an O vacancy with added H near the interface of La-doped HfO2/SiO2 on Si(001), 0.2 Å into the amorphous HfO2 from interface 2, the first interface of SiO2 with HfO2 | DFT (r2SCAN) (remark: one site in one model; shallow levels aren't counted; the passivant doesn't stay bonded at the defect; includes a wider rearrangement of the stack; its depth differs with its charge) | q(EF = E_VBM), Si 3 e | stable charge q with the Fermi energy at the bottom of the Si conduction band 1 e